Computed values

Formula, System, Functional, Length of the new Si-Si bond in the product [Å]
(110) face of silicon in which every outermost atom carries one hydrogen atom, "reaction Si-H* + SiH3Cl → Si-SiH2Cl* + H2, 1.25 nm² cell", r2SCAN+rVV10, 2.36